DFT results

When Ni2S in Cmcm is calculated with HSEsol, the electronic DOS in a window of about ±0.2 eV centered on the Fermi energy is 0.497 states/eV per atom. We ran HSE12s on YTiCu2 in P4/mmm (on the lattice of YTiRu2) and found that its electronic DOS in a window of about ±0.2 eV centered on the Fermi energy is 0.519 states/eV per atom, its spin polarization near the Fermi level is -9.13 % and its largest single-site spin moment (m_max) is 1.151 Bohr magnetons. When 1T-NiTe2 in P-3m1 is calculated with r2SCAN+SOC, the electronic DOS in a window of about ±0.2 eV centered on the Fermi energy is 0.532 states/eV per atom and the average Fermi velocity is 5.239 10⁵ m/s. When Ta4TiW5 in P4/mmm is calculated with HISS+SOC, the electronic DOS in a window of about ±0.2 eV centered on the Fermi energy is 0.787 states/eV per atom.